Simulation summary

crystal	system	method	remark	result
SiH2(NEt2)2 adsorbed on hydroxylated monoclinic HfO2(-111), with 2.3 terminal OH and 2.3 bridging OH per nm²	coverage 0.57 per nm², intact	r²SCAN+rVV10	-	surface deformation energy 1.44 eV; distortion energy of the adsorbate, E_dist,ads 4.02 eV; E_int between the deformed adsorbate and surface -6.92 eV; non-local van der Waals contribution to the adsorption energy -1.00 eV
ZnEt2 adsorbed on a free monolayer of MoS2, with one top S in 16 missing	not dissociated, surface concentration 0.72E14 cm-2	r²SCAN+rVV10	-	surface deformation energy 0.00 eV; distortion energy of the adsorbate, E_dist,ads 0.02 eV; E_int between the deformed adsorbate and surface -0.63 eV; non-local van der Waals contribution to the adsorption energy -0.41 eV
MgCp2 adsorbed on bare AlN(10-10)	not dissociated, surface concentration 1.08E14 cm-2	r²SCAN+rVV10	partly dissociated, with a bond stretched by over 18%	surface deformation energy 1.12 eV; distortion energy of the adsorbate, E_dist,ads 2.54 eV; E_int between the deformed adsorbate and surface -7.10 eV; non-local van der Waals contribution to the adsorption energy -0.76 eV
hydroxylated rutile SnO2(110) with 4.7 terminal OH and 4.7 bridging OH per nm², with HF adsorbed	not dissociated, surface concentration 0.78E14 cm-2	r²SCAN+rVV10	partly dissociated, with a bond stretched by over 18%	surface deformation energy 0.55 eV; distortion energy of the adsorbate, E_dist,ads 0.57 eV; E_int between the deformed adsorbate and surface -1.87 eV; non-local van der Waals contribution to the adsorption energy -0.07 eV; zero-point vibrational energy difference upon adsorption 0.05 eV; top harmonic vibrational wavenumber of the adsorbate 1558 1/cm
SiMe3Cl adsorbed on β-Si3N4(0001) with 6.0 NH2 and 6.0 NH per nm²	coverage 0.67 per nm², intact	r²SCAN+rVV10	-	surface deformation energy 0.01 eV; distortion energy of the adsorbate, E_dist,ads 0.01 eV; E_int between the deformed adsorbate and surface -0.46 eV; non-local van der Waals contribution to the adsorption energy -0.26 eV
B2H6 on the siloxane-terminated α-quartz SiO2(0001) surface	not dissociated, surface concentration 0.70E14 cm-2	r²SCAN+rVV10	-	surface deformation energy 0.00 eV; distortion energy of the adsorbate, E_dist,ads 0.00 eV; E_int between the deformed adsorbate and surface -0.25 eV; non-local van der Waals contribution to the adsorption energy -0.15 eV
HNMe2 adsorbed on Si(110), with one H on each top Si atom	not dissociated, surface concentration 0.80E14 cm-2	r²SCAN+rVV10	-	surface deformation energy 0.03 eV; distortion energy of the adsorbate, E_dist,ads 0.00 eV; E_int between the deformed adsorbate and surface -0.36 eV; non-local van der Waals contribution to the adsorption energy -0.18 eV
SF6 adsorbed on TiN(111) terminated by a NH monolayer that continues the N sublattice	not dissociated, surface concentration 1.08E14 cm-2	r²SCAN+rVV10	an idealized termination; at best metastable, as a reacted form is lower in r2SCAN+rVV10	surface deformation energy 0.01 eV; distortion energy of the adsorbate, E_dist,ads 0.13 eV; E_int between the deformed adsorbate and surface -0.41 eV; non-local van der Waals contribution to the adsorption energy -0.20 eV